DFT results

With BLYP, we obtain for rhombohedral TlGaF$_6$ (space group R$\bar{3}$, #148) a heat of formation of -2.21 eV per atom.

With HSE06, we obtain for monoclinic Ga$_2$AlAsSeS$_2$ (space group Cm, #8) a heat of formation of -0.75 eV per atom.